## Zr2CuAl4 (space group Cmcm)
DFT (r2SCAN) results
interband imaginary permittivity ε″ at 3 eV: 17
interband imaginary permittivity ε″ at 5 eV: 13